Crystal & Space group & System & Theory & Remark & Result \\
\hline
Mg4Y6AlZn & P2/m & 1 + 1 superlattice & r2SCAN & - & mean nearest-neighbour (NN) distance of aluminum for a coordination number of 8 3.217 Å; mean nearest-neighbour (NN) distance of zinc for a coordination number of 8 3.199 Å \\
TiCu$_2$ & P6/mmm & - & LAK & doubtful: it includes the strain energy of another functional's geometry & enthalpy of formation -0.02 eV atom⁻¹ \\
rock-salt vanadium(IV) carbide & - & - & r2SCAN & - & DOS near E$_F$ (about ±0.4 eV) 0.543 states/eV per atom \\
BaSrCu6Si2 & P-4m2 & 1 + 1 superlattice & SevenNet-0 (machine-learned potential) & - & volume 18.6 Å3/atom \\